DFT results

When gaseous SbCl3(OH2) (name: aquatrichloroantimony) is calculated with ωB97M-V//ωB97X-D3(BJ), the Sb 5p character of the added electron's orbital in the dissociated anion is 76 %, the Cl 3p character of the added electron's orbital in the dissociated anion is 21 % and the excess-electron orbital RMS radius, dissociated anion is 1.9 Å.